Simulation summary

r2SCAN run on TiWN2 in P-6m2 finished: product of resistivity and electron mean free path along the c direction = 83.23 10⁻¹⁶ Ω m²